Calculated properties

P2O5-SiO2 glass with an atomic ratio Si:P of 8:1 (model composition Si32P4O74), reaction P-O + HF → P-F + H-O of one molecule with one P-O bond, at one 1.58 Å bond picked for a low transition state, with the attacked P bonded to 4 O, and the leaving O to 2 P at an angle of 132° to the bond, in the product by r²SCAN+rVV10 (remark: the glass is a bond-switching model) -> P–O distance for the scissile bond (attacked to departing atom) 3.54 angstrom, separation between the P under attack and the incoming molecule's F 1.55 angstrom, separation of the migrating hydrogen from the molecule-derived fluorine 3.94 angstrom, d(O_leaving–H_transferred) 1.01 angstrom